HSE06 ΔSCF on r²SCAN+rVV10 geometries gives a C atom (bonded to 3 H and C; C-C 1.53 Å; one of 3 alike) of intact adsorbed Hf(NEtMe)4 on fluorinated (-111) face of monoclinic-phase HfO2 carrying 18.3 fluorine atoms per square nanometer (surface coverage 0.76 nm⁻²) (remark: not checked against measurements; the surface is metastable, as it has a lower form; a bond of the surface opens) a C 1s binding energy shift relative to C bonded to 3 H and one C in gas-phase Hf(NEtMe)4 of 0.87 eV.
r²SCAN ΔSCF on r²SCAN+rVV10 geometries predicts that a C atom (in a molecule with no bond to the surface; bonded to 3 H and C; one of 4 alike) of intact adsorbed SiH3(NiPr2) on α-cristobalite SiO2(101) with 4.9 single silanols per nm² (coverage 0.61 per nm²) (remark: not checked against measurements) has a chemical shift ΔE_b of the carbon 1s binding energy relative to carbon bonded to 3 hydrogen atoms and to carbon in SiH3(NiPr2) vapour of -0.01 eV and a ΔBE_initial-state(C 1s) vs. C bonded to 3 H and C in SiH3(NiPr2)(g) of 0.64 eV.
HSE06 ΔSCF on r²SCAN+rVV10 geometries gives a C atom (bonded to 3 H and C; C-C 1.53 Å; one of 3 alike) of intact adsorbed W(NtBu)2(NMe2)2 on clean β-Si3N4(0001) slab (surface coverage 0.67 nm⁻²) (remark: not checked against measurements; the surface is metastable, as it has a lower form; partly dissociated, with a bond stretched by over 18%) a core-level C 1s binding-energy shift (relative to C bonded to 3 H and C in gaseous W(NtBu)2(NMe2)2) of 0.17 eV.
HSE06 ΔSCF on r²SCAN+rVV10 geometries predicts that a C atom (bonded to 3 H and Al; C-Al 1.97 Å) of intact adsorbed AlMe2Cl on hydroxylated m-ZrO2(-111) slab with 4.5 bridge-bonded OH per nm² of surface (surface coverage 0.75 nm⁻²) (remark: not checked against measurements; partly dissociated, with a bond stretched by over 18%; a bond of the surface opens) has a C 1s core-level shift (CLS) referenced to C coordinated by 3 H and Al in the free AlMe2Cl molecule of -2.10 eV.
PBEsol ΔSCF on r²SCAN+rVV10 geometries predicts that a C atom (in a molecule with no bond to the surface; bonded to H and 2 N; C-N 1.33 to 1.34 Å) of intact adsorbed 1,2,4-triazole on hydroxylated α-Al2O3(0001), with 15.3 bridging OH per nm² (coverage 0.73 per nm²) (remark: not checked against measurements) has a core-level C 1s binding-energy shift (relative to C bonded to H and 2 N in gaseous triazole, 1.32 and 1.34 Å from its heavy neighbours) of -1.52 eV.